Simulation summary

r²SCAN gives Au1 Cs3 K2 Sb2 in R-3m (biaxially strained by -1.2% in the (0001) plane) an ε⊥ (normal to the (0001) plane) of 0.340 %. HSE06 gives Li1 O6 Sc2 Ta1 in R3 (biaxially strained by +0.75% in the (0001) plane) an ε⊥ (normal to the (0001) plane) of -0.434 %. GGA-PBEsol predicts that C2 Ge1 Si7 in R3m (biaxially strained by -1% in the (0001) plane) has an ε⊥ (normal to the (0001) plane) of 0.568 %. r²SCAN gives Mg4 Se1 Te3 in R3m (biaxially strained by -2.4% in the (0001) plane) an ε⊥ (normal to the (0001) plane) of 1.844 %. r²SCAN gives Al2 In2 P1 Sb3 in R3m (biaxially strained by -2% in the (0001) plane) an ε⊥ (normal to the (0001) plane) of 1.106 %. GGA-PBEsol gives Se3 Sn4 Te1 in R-3m (biaxially strained by -0.75% in the (0001) plane) an ε⊥ (normal to the (0001) plane) of 0.842 %. r²SCAN gives Cd2SSe in R3m (-1.5% biaxial strain in the (0001) plane) an ε⊥ (normal to the (0001) plane) of 1.358 %. r²SCAN gives Ca3 S2 Te1 in P-3m1 (biaxially strained by -1.5% in the (0001) plane) an ε⊥ (normal to the (0001) plane) of 1.072 %. r²SCAN predicts that As2 Ba1 Ti1 in P6_3/mmc (biaxially strained by +2.4% in the (0001) plane) has an ε⊥ (normal to the (0001) plane) of -1.811 %. r²SCAN predicts that Mn2 N1 in P6_3/mmc (biaxially strained by +3.6% in the (0001) plane) has an ε⊥ (normal to the (0001) plane) of -1.854 %. r²SCAN predicts that GaAlBP3 in P3m1 (+0.75% biaxial strain in the (0001) plane) has an ε⊥ (normal to the (0001) plane) of -0.291 %. r²SCAN gives Co1 Ge1 V1 in P6_3/mmc (biaxially strained by -2.4% in the (0001) plane) an ε⊥ (normal to the (0001) plane) of 2.412 %. r²SCAN+rVV10 predicts that TaWSe3Te in P3m1 (-1.5% biaxial strain in the (0001) plane) has an ε⊥ (normal to the (0001) plane) of 0.552 %. r²SCAN predicts that Al3AsSb2 in P3m1 (-1.6% biaxial strain in the (0001) plane) has an ε⊥ (normal to the (0001) plane) of 0.822 %. r²SCAN predicts that 10H-ZnS in P6_3mc (biaxially strained by -0.8% in the (0001) plane) has an ε⊥ (normal to the (0001) plane) of 0.496 %. r²SCAN gives Al2 In1 P3 in P3m1 (biaxially strained by -0.5% in the (0001) plane) an ε⊥ (normal to the (0001) plane) of 0.265 %.